Computed values

non-crystalline Al2O3 with 7.2 surface OH groups per square nanometer, reaction O-H* + MoCl5 → O-MoCl4* + HCl at a full inhibitor layer of aniline (bound by aniline + OH* → C6H6N* + H2O; 4.5 per nm²), 10 Pa gas pressure, 1.11 nm² cell by transition-state theory on optB88-vdW//r²SCAN+rVV10 (remark: not checked against measurements; from a constrained structure, not a true saddle; one patch of a glass that a learned potential made; the slab has a lower form; with estimated vibrations) -> log10 of the rate constant from the adsorbed state in s⁻¹ at 400 °C -21.8
native oxide of molybdenum, modeled as amorphous MoO3 with 4.1 OH per nm², reaction O-H* + MoOCl4 → O-MoCl4(OH)*, 10 Pa gas pressure, 1.46 nm² cell by transition-state theory on optB88-vdW//r²SCAN+rVV10 (remark: r2SCAN+rVV10 missed its lab check on sticking probabilities; an upper limit; from a constrained structure, not a true saddle; one patch of a glass that a learned potential made; with estimated vibrations) -> log10 of the rate constant from the adsorbed state in s⁻¹ at 250 °C 1.2
pristine Ru(0001), reaction HfCp(OMe)3 → Hf(C5H5)(OMe)2* + OMe* (HfCp(OMe)3 = (cyclopentadienyl)trimethoxohafnium) at a full inhibitor layer of acetic acid (bound by AcOH → C2H3O2* + ½ H2; 7.6 per nm²), less one molecule per cell,, 10 Pa gas pressure, 1.57 nm² cell by transition-state theory on optB88-vdW//r²SCAN+rVV10 (remark: not checked against measurements; an unconfirmed saddle; the inhibitors move aside, over an unknown barrier; with estimated vibrations) -> log10 of the rate constant from the adsorbed state in s⁻¹ at 250 °C -10.1
non-crystalline HfO2 with 6.7 surface OH groups per square nanometer, reaction O-[C4H12NSi]* + Hf(MeCp)2Me2 → O-Hf(MeCp)2Me* + [C4H12NSi]Me (Hf(MeCp)2Me2 = dimethylbis(methylcyclopentadienyl)hafnium) at a full inhibitor layer of bis(dimethylamino)dimethylsilane (bound by SiMe2(NMe2)2 + H* → SiC4H12N* + C2H7N; 1.7 per nm²), 10 Pa gas pressure, 1.19 nm² cell by transition-state theory on ωB97M-V//r²SCAN+rVV10 (remark: not checked against measurements; crowded by its periodic images; from a constrained structure, not a true saddle; one patch of a glass that a learned potential made; other bonds change too; with estimated vibrations) -> log10 of the rate constant from the adsorbed state in s⁻¹ at 250 °C -24.3